Simulation summary

PBE predicts that 4H-SiC (+2.4% equibiaxial strain in (0001)) has a calculated smallest valence-to-conduction band gap at the same k-point of 3.261 eV. In experiments on unstrained SiC (3C, F-43m), the smallest direct gap is 6.0 eV (298 K). PBE gives CuTlO2 (No. 123) (P = 12 GPa, initial space group P4/mmm) a mean carrier speed at the Fermi energy of 5.461 10⁵ m/s. PBEsol gives PtAs (No. 194) a density of 12.76 g/cm^3, a mean NN distance of 2.614 Å, a unit cell dimension a of 3.877 Å, a lattice constant c of 5.400 Å and an avg. NN distance at the Pt site (8 neighbors) of 2.636 Å. EAM (force field) gives FeCo3PtNi3 (P4mm) (+1% uniaxial strain along [001]) a strain-induced change in total energy of 0.222 meV/atom and a uniaxial stress σ (positive in tension) of 0.645 GPa.